According to r2SCAN + spin-orbit coupling + Boltzmann transport with a constant relaxation time, PdP3 [Im-3, cubic] (crystal structure from r2SCAN) (remark: the same calculation in r2SCAN missed its lab check on Hall coefficients for a constant mean free path) has an ordinary Hall coefficient for ωcτ ≪ 1 at 295 K (RH < 0 for electrons) of 5.20 ×10⁻¹⁰ m³/C.